Calculated properties

Q: What does r²SCAN+rVV10 give for Mg(BF4)(HF2) (Cmme)?
A: The net magnetic moment is 0.00 μB/atom.